Relaxed structures from a DFT study of the aqueous cleavage of the Y-O bond of YF2(H2O)-OY(OH)2(H2O) (a cluster model of Y2O3) by H3PO4; 3 further explicit waters

They can include metastable forms and fragments. Learned potentials proposed many of the starting structures.

The reactants' complex (2 F, 15 H, 12 O, 1 P and 2 Y atoms, singlet), relaxed in B3LYP-D4 in a continuum of water:
32
pbc="F F F"
O 3.184 0.92 -2.265
Y 1.758 0.876 -0.726
O 0.323 1.277 1.124
O 3.07 -0.064 1.018
O 0.887 -1.184 -1.017
Y 0.149 -2.593 0.522
O -1.78 -2.842 -0.821
F 1.672 -2.023 1.934
F 0.689 -4.594 0.252
O -4.451 1.005 0.252
P -2.952 0.579 -0.247
O -2.421 1.728 -1.093
O -2.109 0.38 1.025
O -3.2 -0.709 -1.011
O 2.636 2.993 0.053
O 0.011 1.891 -1.882
O -1.478 -1.886 2.054
H 3.88 1.062 -2.913
H -0.633 0.945 1.092
H 3.968 -0.357 0.8
H 2.605 -0.848 1.429
H -2.383 -3.57 -0.61
H -2.354 -2.002 -0.886
H -4.455 1.836 0.754
H 0.643 1.121 2.024
H 0.697 -1.422 -1.936
H 3.557 3.236 -0.136
H 2.465 3.289 0.961
H 0.001 1.871 -2.85
H -0.959 1.809 -1.57
H -1.199 -1.732 2.969
H -1.819 -0.992 1.7

The products' complex (2 F, 15 H, 12 O, 1 P and 2 Y atoms, singlet), relaxed in B3LYP-D4 in a continuum of water:
32
pbc="F F F"
O 2.611 2.994 0.065
Y 1.854 1.045 0.036
O 1.357 0.852 2.334
O 1.496 -1.319 0.197
O -0.443 1.503 -0.108
Y -1.832 -1.543 -1.609
O -0.99 0.326 -2.463
F 0.119 -2.44 -1.765
F -3.094 -2.64 -2.873
O -2.48 -1.863 3.026
P -1.591 -1.189 1.849
O -0.166 -1.276 2.372
O -1.8 -2.036 0.583
O -2.091 0.237 1.621
O 1.547 0.667 -2.257
O 4.093 0.232 0.073
O -3.486 -0.043 -0.659
H 3.12 3.809 0.117
H 0.983 1.621 2.79
H 1.041 -1.764 -0.563
H 0.914 -1.476 0.983
H -1.481 0.863 -3.1
H -0.779 1.176 -0.99
H -3.432 -1.864 2.834
H 0.717 0.087 2.474
H -1.039 1.088 0.573
H 1.9 1.312 -2.888
H 0.554 0.543 -2.474
H 4.297 -0.676 0.349
H 4.835 0.782 0.373
H -3.103 0.202 0.229
H -3.633 0.791 -1.13

An intermediate (2 F, 15 H, 12 O, 1 P and 2 Y atoms, singlet), relaxed in B3LYP-D4 in a continuum of water:
32
pbc="F F F"
O 3.346 0.932 -2.33
Y 1.904 0.942 -0.808
O 0.36 1.626 0.915
O 2.98 -0.055 1.075
O 1.043 -1.115 -1.01
Y -0.329 -2.038 0.519
O -1.928 -2.69 -1.155
F 1.052 -1.459 2.087
F 0.253 -4.077 0.444
O -3.887 0.955 0.666
P -2.728 0.496 -0.385
O -2.253 1.738 -1.117
O -1.589 -0.114 0.469
O -3.409 -0.552 -1.242
O 2.889 2.992 0.005
O 0.163 1.921 -2.026
O -1.992 -2.654 2.175
H 4.026 1.122 -2.983
H -0.428 1.015 0.844
H 2.302 -0.609 1.559
H 3.371 0.539 1.734
H -2.446 -3.494 -1.004
H -2.588 -1.931 -1.251
H -3.609 1.687 1.241
H 0.687 1.539 1.823
H 1.283 -1.635 -1.79
H 3.828 3.188 -0.144
H 2.681 3.334 0.889
H 0.128 1.782 -2.984
H -0.791 1.836 -1.682
H -1.785 -3.267 2.898
H -2.534 -1.953 2.57

An intermediate (2 F, 15 H, 12 O, 1 P and 2 Y atoms, singlet), relaxed in B3LYP-D4 in a continuum of water:
32
pbc="F F F"
O 3.159 0.767 -2.004
Y 1.657 1.06 -0.53
O 0.42 2.063 1.266
O 2.494 -0.135 1.338
O 0.415 -0.759 -0.888
Y -1.078 -1.65 0.625
O -1.801 -3.117 -1.198
F -2.474 -2.635 1.909
F 0.409 -1.329 2.2
O -4.158 1.172 0.717
P -2.708 0.823 0.086
O -2.382 2.021 -0.769
O -1.719 0.574 1.251
O -2.785 -0.528 -0.632
O 2.922 3.06 0.025
O 0.046 2.321 -1.705
O 0.318 -3.677 0.65
H 3.961 1.179 -2.348
H -0.432 1.535 1.354
H 3.197 -0.782 1.173
H 1.726 -0.643 1.743
H -1.871 -4.073 -1.052
H -2.663 -2.84 -1.548
H -4.508 0.467 1.287
H 0.831 2.071 2.143
H 0.186 -0.938 -1.811
H 3.543 3.443 -0.615
H 2.492 3.812 0.462
H -0.9 2.208 -1.369
H 0.009 2.209 -2.667
H 1.174 -3.544 1.087
H 0.52 -4.134 -0.182

An intermediate (2 F, 15 H, 12 O, 1 P and 2 Y atoms, singlet), relaxed in B3LYP-D4 in a continuum of water:
32
pbc="F F F"
O 2.778 2.821 0.225
Y 1.328 1.327 0.368
O -0.603 2.662 0.782
O 1.535 1.228 2.785
O -0.276 -0.448 0.983
Y -0.491 -2.378 -0.602
O -1.671 -3.183 1.328
F 1.475 -2.754 0.234
F -0.879 -4.212 -1.547
O -4.234 0.446 -1.342
P -2.774 0.33 -1.006
O -1.984 1.293 -2.028
O -2.199 -1.092 -1.209
O -2.416 0.799 0.426
O 2.769 -0.533 0.299
O 0.625 1.162 -1.742
O 0.635 -1.321 -2.369
H 3.461 3.496 0.283
H -0.714 3.449 0.228
H 1.996 1.952 3.239
H 0.747 1.042 3.321
H -2.202 -2.551 1.839
H -2.215 -3.983 1.251
H -1.191 0.019 0.895
H -1.407 2.08 0.616
H -0.185 -0.739 1.905
H 3.487 -0.55 -0.352
H 2.326 -1.431 0.267
H 1.03 1.732 -2.411
H -0.977 1.261 -1.918
H 1.538 -1.613 -2.562
H 0.686 -0.313 -2.186

A reactant or product on its own (2 F, 4 H, 5 O, 1 P and 1 Y atoms, singlet), relaxed in B3LYP-D4 in a continuum of water:
13
pbc="F F F"
O 0.287 -1.398 -1.026
P -0.647 -0.237 -1.126
O -2.121 -0.835 -1.262
O -0.409 0.643 -2.437
O -0.598 0.769 0.01
Y 0.513 0.978 1.925
O 1.534 -1.033 1.316
F 1.722 2.663 1.941
F -0.768 0.893 3.557
H -2.828 -0.169 -1.338
H -0.382 0.133 -3.266
H 2.502 -1.096 1.288
H 1.194 -1.311 0.418
